First-principles data

formula; case; theory; d(H–H) at the TS (bond formed) [Å]; TS bond length of the shorter of the two Ge–H bonds that are cleaved [Å]; R(Ge-H) in the transition-state geometry, longer of the two bonds broken [Å]; lower bound on the imaginary vibrational wavenumber of the transition state [cm-1]
otherwise clean Si(001)-(2×1) surface; reaction H* + H* → H2(g) (recombinative desorption) at neighbouring atoms of two dimers in one row (Ge-H and Ge-H), 2.36 nm² cell; r²SCAN+rVV10; 0.92; 1.95; 1.95; 188